First-principles data

| formula | space group | method | remark | E_form [eV/atom] |
|---|---|---|---|---|
| Ag₂TaAsO₆ | R3̄, rhombohedral | MACE-MPA-0 (machine-learned potential) | - | -1.5 |
| ordered HfS₁.₇₅Se₀.₂₅ | P3m1, trigonal | rev-vdW-DF2 | - | -1.7 |
| GeTiCSn | Pmm2, orthorhombic | PET-OMat-S (machine-learned potential) | - | 0.3 |
| CaCd₂S₃ | Cmmm, orthorhombic | DFT (PBE) | doubtful: it includes the strain energy of another functional's geometry | -0.7 |
| ZrNbW₂N₄ | Pmm2, orthorhombic | LAK | doubtful: it includes the strain energy of another functional's geometry | -0.8 |
| PbSb2O6 | R3 | SevenNet-l3i5 (machine-learned potential) | - | -1.2 |
| MoWN2 | P4/mmm | DFT (PBEsol) | - | -0.1 |
| NdCrSb3 | Pbcm | DFT (PBE) | - | -0.5 |
| FePd | R-3m | SCAN | doubtful: it includes the strain energy of another functional's geometry | -0.1 |
| Rb₄CrS₄ | P4̄3m, cubic | DFT (PBEsol) | - | -0.9 |
| Pb₂ZrSnO₆ | Pmm2, orthorhombic | DFT (PBEsol) | - | -2.0 |
| RuIrGeSi | P2₁, monoclinic | DFT (r2SCAN) | - | -0.4 |